First-principles data

- bare Si(100) slab with p(2×2) dimer buckling, surface Si atom (bonded to 3 Si, and to N of the adsorbate; 0.3 Å below the adsorbate-free surface's top heavy atom) beside intact adsorbed SiH3(NMe2), coverage 0.85 × 10¹⁴ cm⁻²: r2SCAN+rVV10 (remark: at best metastable, as a reacted form is lower) shortest Si–Si bond 2.38 angstrom, length of the longest silicon–silicon bond 2.43 angstrom, r(Si_surf–N_ads) 1.94 angstrom